the metathesis reaction ScCl3 + SiF4 → ScCl2F + SiClF3 in the gas phase was studied in ωB97M-V//ωB97X-D3(BJ) (remark: not checked against measurements), where its enthalpy of reaction at 298 K equals 32.8 kJ mol⁻¹, its ΔG_rxn (100 °C, 1 bar) equals 24.3 kJ mol⁻¹, its ΔG_rxn (200 °C, 1 bar) equals 21.7 kJ mol⁻¹, its ΔG_rxn (300 °C, 1 bar) equals 19.0 kJ mol⁻¹ and its ΔG_rxn (400 °C, 1 bar) equals 16.3 kJ mol⁻¹. the metathesis reaction MoO2(CH3)Br + Al(CH3)3 → MoO2(CH3)2 + Al(CH3)2Br in the gas phase was studied in PBE0-D3(BJ)//ωB97X-D3(BJ) (remark: not checked against measurements), where its enthalpy of reaction at 298 K equals -27.7 kJ mol⁻¹. the insertion Ti(CH3)Cl3(g) + SiCl2(g) → Ti(SiCl2CH3)Cl3(g) was studied in r2SCAN-D4//ωB97X-D3(BJ) (remark: the same calculation in ωB97M-V missed its lab check on transition metals' reaction enthalpies), where its enthalpy of reaction at 298 K equals -159.7 kJ mol⁻¹. Within PW6B95-D3(BJ)//ωB97X-D3(BJ), the gas-phase reaction GeCl4 + CH3CH2OH → GeCl3OCH2CH3 + HCl is found to have an enthalpy of reaction at 298 K of 17.2 kJ mol⁻¹. Within ωB97M-V//ωB97X-D3(BJ), the insertion BBr3(g) + SiF2(g) → BBr2SiBrF2(g) is found to have an enthalpy of reaction at 298 K of -134.8 kJ mol⁻¹, a ΔG_rxn (100 °C, 1 bar) of -76.8 kJ mol⁻¹, a ΔG_rxn (200 °C, 1 bar) of -60.3 kJ mol⁻¹, a ΔG_rxn (300 °C, 1 bar) of -43.9 kJ mol⁻¹ and a ΔG_rxn (400 °C, 1 bar) of -27.5 kJ mol⁻¹. Within ωB97M-V//ωB97X-D3(BJ), the gas-phase oxidative addition IrCp(CO) + GeH4 → IrH(GeH3)Cp(CO) (remark: this method missed its lab check on transition metals' reaction enthalpies; strong spin-orbit coupling is left out) is found to have an enthalpy of reaction at 298 K of -289.4 kJ mol⁻¹, a ΔG_rxn (100 °C, 1 bar) of -230.1 kJ mol⁻¹, a ΔG_rxn (200 °C, 1 bar) of -213.7 kJ mol⁻¹, a ΔG_rxn (300 °C, 1 bar) of -197.4 kJ mol⁻¹ and a ΔG_rxn (400 °C, 1 bar) of -181.2 kJ mol⁻¹. Within PBE0-D3(BJ)//ωB97X-D3(BJ), the metathesis reaction TaF5 + SiCl(CH3)3 → TaClF4 + SiF(CH3)3 in the gas phase (remark: not checked against measurements) is found to have an enthalpy of reaction at 298 K of -6.8 kJ mol⁻¹. Within PBE0-D3(BJ)//ωB97X-D3(BJ), the metathesis reaction SiF4 + SiH2Cl2 → SiHF3 + SiHCl2F in the gas phase (remark: not checked against measurements) is found to have an enthalpy of reaction at 298 K of 0.5 kJ mol⁻¹. Within ωB97M-V//ωB97X-D3(BJ), the gas-phase protolysis Sc(Me-amd)Cp2 + N2H4 → Sc(NH2NH)Cp2 + HMe-amd (HMe-amd: N,N'-dimethylacetamidine, Me-amd: N,N'-dimethylacetamidinate) (remark: this method missed its lab check on transition metals' reaction enthalpies) is found to have an enthalpy of reaction at 298 K of 66.7 kJ mol⁻¹, a ΔG_rxn (100 °C, 1 bar) of 62.3 kJ mol⁻¹, a ΔG_rxn (200 °C, 1 bar) of 59.7 kJ mol⁻¹, a ΔG_rxn (300 °C, 1 bar) of 56.8 kJ mol⁻¹ and a ΔG_rxn (400 °C, 1 bar) of 53.6 kJ mol⁻¹. the gas-phase abstraction Mo(PhMe)2 + CH3 → Mo(cyclo[C(CH2)CHCHCHCHCH])(PhMe) + CH4 was studied in PBE0-D3(BJ)//ωB97X-D3(BJ) (remark: the same calculation in ωB97M-V missed its lab check on transition metals' reaction enthalpies), where its enthalpy of reaction at 298 K equals -70.9 kJ mol⁻¹. Within rev-vdW-DF2//PBE0-D3(BJ), the gas-phase reaction cyclo[CH2CH2CHCHCHCHCHCH] → cyclo[CCCH2CH2CHCHCHCH] + H2 (remark: not checked against measurements) is found to have a reaction enthalpy at 298 K of 125.2 kJ mol⁻¹. Within r2SCAN-D4//ωB97X-D3(BJ), the gas-phase reaction MoO(OH)Cl3 + H2O → MoO(OH)2Cl2 + HCl (remark: the same calculation in ωB97M-V missed its lab check on transition metals' reaction enthalpies) is found to have an enthalpy of reaction at 298 K of -6.9 kJ mol⁻¹. Within CCSD(T)//ωB97X-D3(BJ), the gas-phase reaction Al(C2H5)(CH3O)2 + CH3OH → Al(CH3O)3 + C2H6 is found to have an enthalpy of reaction at 298 K of -138.8 kJ mol⁻¹. Within PBE0-D3(BJ)//ωB97X-D3(BJ), the gas-phase abstraction Sc(Me-amd)Cp2 + CH3 → Sc(CH3NC(CH2)NCH3)Cp2 + CH4 (Me-amd: N,N'-dimethylacetamidinate) (remark: the same calculation in ωB97M-V missed its lab check on transition metals' reaction enthalpies) is found to have an enthalpy of reaction at 298 K of -38.4 kJ mol⁻¹. the gas-phase addition Mo((CH3)3CN)2(N(CH3)2)2 + HCl → Mo((CH3)3CNH)((CH3)3CN)(N(CH3)2)2Cl was studied in PBE0-D3(BJ)//ωB97X-D3(BJ) (remark: not checked against measurements), where its enthalpy of reaction at 298 K equals -82.6 kJ mol⁻¹. Within PBE0-D3(BJ)//ωB97X-D3(BJ), the gas-phase silylation VCl4 + Si2Cl6 → V(SiCl3)Cl3 + SiCl4 (remark: not checked against measurements) is found to have an enthalpy of reaction at 298 K of 19.7 kJ mol⁻¹. the metathesis reaction Zr(C2H5)Cl3 + Zn(C2H5)2 → Zr(C2H5)2Cl2 + Zn(C2H5)Cl in the gas phase was studied in PW6B95-D3(BJ)//ωB97X-D3(BJ) (remark: not checked against measurements), where its enthalpy of reaction at 298 K equals 32.0 kJ mol⁻¹. the homogeneous gas-phase reaction in which SiH(CH3)2(N(CH3)2) exchanges a ligand with SiH4 to yield SiH2(CH3)(N(CH3)2) and SiH3CH3 was studied in ωB97M-V//ωB97X-D3(BJ) (remark: not checked against measurements), where its enthalpy of reaction at 298 K equals 7.2 kJ mol⁻¹, its ΔG_rxn (100 °C, 1 bar) equals 3.4 kJ mol⁻¹, its ΔG_rxn (200 °C, 1 bar) equals 2.4 kJ mol⁻¹, its ΔG_rxn (300 °C, 1 bar) equals 1.4 kJ mol⁻¹ and its ΔG_rxn (400 °C, 1 bar) equals 0.4 kJ mol⁻¹. Within PW6B95-D3(BJ)//ωB97X-D3(BJ), the gas-phase reaction TiHI3 + H2 → TiH2I2 + HI (remark: the same calculation in ωB97M-V missed its lab check on transition metals' reaction enthalpies) is found to have an enthalpy of reaction at 298 K of 184.3 kJ mol⁻¹. the gas-phase ligand exchange Ni(CH2CHCH2)Cp + Ga(CH3)3 → Ni(CH3)Cp + Ga(CH2CHCH2)(CH3)2 was studied in ωB97M-V//ωB97X-D3(BJ) (remark: not checked against measurements), where its enthalpy of reaction at 298 K equals 105.4 kJ mol⁻¹, its ΔG_rxn (100 °C, 1 bar) equals 86.5 kJ mol⁻¹, its ΔG_rxn (200 °C, 1 bar) equals 81.8 kJ mol⁻¹, its ΔG_rxn (300 °C, 1 bar) equals 77.1 kJ mol⁻¹ and its ΔG_rxn (400 °C, 1 bar) equals 72.5 kJ mol⁻¹. the gas-phase reaction MoOCl3F + HF → MoOCl2F2 + HCl was studied in r2SCAN-D4//ωB97X-D3(BJ) (remark: the same calculation in ωB97M-V missed its lab check on transition metals' reaction enthalpies), where its enthalpy of reaction at 298 K equals -23.1 kJ mol⁻¹. the gas-phase protolysis TiH(CH3)Cp2 + H2 → TiH2Cp2 + CH4 was studied in r2SCAN-D4//ωB97X-D3(BJ) (remark: the same calculation in ωB97M-V missed its lab check on transition metals' reaction enthalpies), where its enthalpy of reaction at 298 K equals -37.3 kJ mol⁻¹. Within ωB97M-V//ωB97X-D3(BJ), the gas-phase reaction SiH(CH3)2(OH) + H2O → SiH(CH3)(OH)2 + CH4 is found to have an enthalpy of reaction at 298 K of -113.0 kJ mol⁻¹, a ΔG_rxn (100 °C, 1 bar) of -107.6 kJ mol⁻¹, a ΔG_rxn (200 °C, 1 bar) of -106.0 kJ mol⁻¹, a ΔG_rxn (300 °C, 1 bar) of -104.3 kJ mol⁻¹ and a ΔG_rxn (400 °C, 1 bar) of -102.6 kJ mol⁻¹. Within PW6B95-D3(BJ)//ωB97X-D3(BJ), the gas-phase silylation Sc(acac)3 + SiH4 → Sc(SiH3)(acac)2 + Hacac (Hacac: acetylacetone (enol), acac: acetylacetonate) (remark: not checked against measurements) is found to have an enthalpy of reaction at 298 K of 238.7 kJ mol⁻¹. Within PW6B95-D3(BJ)//ωB97X-D3(BJ), the gas-phase protolytic release of cyclopentadiene from CpRh(butadiene) by CH3SH, leaving Rh(CH2CHCHCH2)(CH3S) (remark: the same calculation in ωB97M-V missed its lab check on transition metals' reaction enthalpies) is found to have an enthalpy of reaction at 298 K of 124.3 kJ mol⁻¹. Within PBE0-D3(BJ)//ωB97X-D3(BJ), the gas-phase reaction PtF6 + CH3OH → Pt(CH3O)F5 + HF (remark: the same calculation in ωB97M-V missed its lab check on transition metals' reaction enthalpies; a species has a lower, rearranged form; strong spin-orbit coupling is left out) is found to have an enthalpy of reaction at 298 K of -144.6 kJ mol⁻¹. Within PW6B95-D3(BJ)//ωB97X-D3(BJ), the gas-phase reaction BBr3 + (CH3)3CNH2 → BBr2NHC(CH3)3 + HBr is found to have an enthalpy of reaction at 298 K of -69.5 kJ mol⁻¹. the homogeneous gas-phase reaction of the Mo(N(CH3)2)4 precursor with Si2H6 (silylated product Mo(N(CH3)2)3(SiH3), byproduct SiH3N(CH3)2) was studied in PW6B95-D3(BJ)//ωB97X-D3(BJ) (remark: not checked against measurements; a ground state's spin is unsure), where its enthalpy of reaction at 298 K equals 10.8 kJ mol⁻¹. Within r2SCAN-D4//ωB97X-D3(BJ), the gas-phase abstraction Nb((CH3)3CN)(N(CH3)2)3 + OH → Nb((CH3)3CN)(CH3NCH2)(N(CH3)2)2 + H2O (remark: the same calculation in ωB97M-V missed its lab check on transition metals' reaction enthalpies) is found to have an enthalpy of reaction at 298 K of -125.9 kJ mol⁻¹. the gas-phase reaction Mo(MeCp)(CO)(NO) + Si(CH3)(OSiH3)3 → Mo(Si(OSiH3)3)(MeCp)(CH3)(CO)(NO) (second reactant: a molecular model of a methyl; surface modeled: a low-k organosilicate) was studied in r2SCAN-D4//ωB97X-D3(BJ) (remark: not checked against measurements; the path may end in a higher isomer of the product), where its enthalpy of reaction at 298 K equals -71.7 kJ mol⁻¹. Within PBE0-D3(BJ)//ωB97X-D3(BJ), the gas-phase reaction Zr(N(CH3)2)4 + Si(NH2)4 → Zr(N(CH3)2)3(NH2) + Si(NH2)3(N(CH3)2) (second reactant: a molecular model of an amino group; surface modeled: silicon nitride) (remark: not checked against measurements) is found to have an enthalpy of reaction at 298 K of 10.3 kJ mol⁻¹. the gas-phase abstraction Rh(EtCp)(cod) + CH3 → Rh(cyclo[C(CHCH3)CHCHCHCH])(cod) + CH4 (cod: 1,5-cyclooctadiene) was studied in r2SCAN-D4//ωB97X-D3(BJ) (remark: the same calculation in ωB97M-V missed its lab check on transition metals' reaction enthalpies), where its enthalpy of reaction at 298 K equals -76.0 kJ mol⁻¹.